First-principles data

rutile (titanium dioxide), B_O; DD-RSH-CAM (remark: this charge state isn't settled); nearest-neighbor B-O distance (charge state +5) 1.47 Å; B off-site displacement, q = +5 1.79 Å; nearest-neighbor B-O distance (charge state +4) 1.46 Å; B off-site displacement, q = +4 1.80 Å
the gas-phase dissociation ZrF4(CO) → ZrF4 + CO; B2GP-PLYP-D3(BJ)//ωB97X-D3(BJ) (remark: not checked against measurements); bond dissociation energy at 0 K 0.32 eV
gas-phase dissociative ionization e⁻ + PhNHMe → C6H6N⁺ (SMILES [NH]c1ccccc1) + CH3 + 2 e⁻, parent molecule: N-methylaniline; CCSD(T)//ωB97X-D3(BJ); thermochemical threshold Eth(0 K) 11.03 eV
the gas-phase protolysis Zn(C2H5)2 + CH3CH(CH3)OH → Zn(CH3CH(CH3)O)(C2H5) + C2H6; ωB97X-D3(BJ); first reactant's reacting Zn–C bond length 1.96 Å; MBO(Zn–C) for the reacting bond in the first reactant 0.97; Hirshfeld partial charge on the Zn atom of the first reactant 0.48 e; d(H–O) of the reacting bond in the second reactant 0.96 Å; BO_Mayer(H–O) of the reacting bond in reactant 2 0.98